First-principles data

* rhombohedral Cs3AgS2 (#167): r2SCAN + SOC spin-orbit-induced spin splitting in the valence band 0.00 meV, VB spin-splitting coefficient α 0.00 eV Å, spin-splitting energy ΔE (CB) 0.00 meV, k-linear conduction-band spin-splitting coefficient 0.00 eV Å
* tetragonal Pb4CdTe5 (#139): r2SCAN + SOC spin-orbit-induced spin splitting in the valence band 0.00 meV, VB spin-splitting coefficient α 0.00 eV Å, spin-splitting energy ΔE (CB) 0.00 meV, k-linear conduction-band spin-splitting coefficient 0.00 eV Å
* monoclinic ZnAu2F8 (#14): r2SCAN + SOC spin-orbit-induced spin splitting in the valence band 0.00 meV, VB spin-splitting coefficient α 0.00 eV Å, spin-splitting energy ΔE (CB) 0.00 meV, k-linear conduction-band spin-splitting coefficient 0.00 eV Å
* monoclinic C8H20N2O10 (#14): r2SCAN + SOC spin-orbit-induced spin splitting in the valence band 0.00 meV, VB spin-splitting coefficient α 0.00 eV Å, spin-splitting energy ΔE (CB) 0.00 meV, k-linear conduction-band spin-splitting coefficient 0.00 eV Å